Calculated properties

| formula | symmetry | system | method | remark | result | experiment |
|---|---|---|---|---|---|---|
| NaC | Immm | - | r²SCAN | - | heat of formation 0.05 eV/atom | NaC (I41/acd): formation enthalpy = 0.04446 eV/atom (298 K) |
| Ta3Cd | Cmmm | - | MS-B86bl | - | volume 18.3 Å³/atom | - |
| ordered Cd0.2Mg0.8S0.8Se0.2 | R3m | - | PBEsol | - | harmonic average of the effective mass of holes over crystal directions 0.454 m_0 | - |
| Pt4GaSn | P4/mmm | - | r²SCAN | - | volume 17.9 Å³/atom | - |
| Cd2SnSe2S2 | Fmm2 | - | PBEsol | without LO-TO splitting | highest-frequency Γ mode without LO–TO splitting 330 cm-1 | - |
| Ni2CuGa3 | P-3m1 | with the lattice vectors of Ni2CuAl3 | r²SCAN | - | lowest Γ-point phonon frequency excluding acoustic modes (imaginary reported as negative) 96.43 cm-1 | - |
| B4P2AsSb | P3m1 | - | WC | doubtful: the gap is so narrow that the bands may be inverted | harmonic average of the effective mass of holes over crystal directions 0.331 m_0 | - |
| NaMgAsO4 | I-4 | at a pressure of 20 GPa | SCAN+rVV10 | - | volume 11.0 Å³/atom | - |